Calculated properties

Compound  System  Functional  Remark  Transition-state energy (relative to the separated reactants) [eV]  Activation barrier (from the adsorbed state) [eV]  Shift of the transition-state energy by the inhibitor (inhibited less uninhibited surface, each at its best site) [eV]  Reaction energy (from the separated reactants to the adsorbed products) [eV]  Reaction energy (from the separated reactants to the separated products) [eV]
amorphous TiO₂ with 4.1 OH/nm²  reaction Ru(tmm)(CO)3 → Ru(tmm)(CO)2* + CO (Ru(tmm)(CO)3 = tricarbonyl(trimethylenemethane)ruthenium) at a full inhibitor layer of butylphosphonic acid (bound by BuPO3H2 + OH* → PC4H10O3* + H2O; 3.4 per nm²), simulation cell cross-section 1.46 nm²  r²SCAN+rVV10  not checked against measurements; one patch of a glass that a learned potential made  1.79  2.52  0.81  1.23  1.39